Calculated properties

RaS₂ (010) surface (space group C2/c, no. 15), 7.2 Å film by HSE12s → computed bandgap 2.5 eV
BaPdNiGa (space group R3m), (11-20) surface, 8.6 Å film by MGGAC → workfunction 3.0 eV